At the TPSS level, the Y-Ga compound YGa$_{6}$ (Pm$\bar{3}$m, cubic) (remark: doubtful) shows a mean density of states in a window of roughly ±0.2 eV centred on E$_{F}$ of 0.573 states/eV per atom.
At the optB86b-vdW level, Ti$_{2}$HfCN$_{2}$ (I4/mmm, tetragonal) shows a mean density of states in a window of roughly ±0.2 eV centred on E$_{F}$ of 0.381 states/eV per atom.
At the DFT (PBEsol) level, antiperovskite Sc$_{3}$AlC shows a mean density of states in a window of roughly ±0.2 eV centred on E$_{F}$ of 0.234 states/eV per atom, a Hill shear modulus of 87.76 GPa, a modulus of elasticity (Hill average) of 206.5 GPa, an elastic stiffness c11 of 234.2 GPa, an elastic stiffness c12 of 42.47 GPa and an elastic stiffness c44 of 82.73 GPa.
According to DFT (PBE), Al$_{2}$NP (R$\bar{3}$m, rhombohedral) has a mean density of states in a window of roughly ±0.2 eV centred on E$_{F}$ of 0.201 states/eV per atom and a mean Fermi speed of 8.088 10⁵ m/s.